* melt-quenched amorphous InGaZnO4 (quench rate 3 K/ps), O atom (of a hydroxyl; neighbours Zn at 1.94 Å (which has 4 O), In at 2.11 Å (5 O); H at 0.990 Å; 0.99 Å from the defect) at interstitial H (charge +1; as a hydroxyl; nearest metals Zn at 2.5 Å, In at 2.6 Å, Ga at 2.9 Å, Zn at 2.9 Å and Zn at 3.1 Å), broadening of 1 eV, energy axis shifted so the ZnO peak matches experiment: r2SCAN with half a core hole (remark: such values missed their lab check; a learned potential made the glass; includes a lasting rearrangement of the glass) O K-edge absorption onset at a cross section of 0.25 Mb 532.80 eV, absorption-weighted mean photon energy ⟨E⟩ at the O K edge from 528 to 548 eV 540.23 eV, position of the 1st of 4 absorption peaks at the O K edge 534.1 eV, O K-edge XAS peak position (peak 2 of 4) 536.6 eV, O K-edge XANES peak position (peak 3 of 4) 539.5 eV, O K-edge NEXAFS peak position (4th of 4) 541.5 eV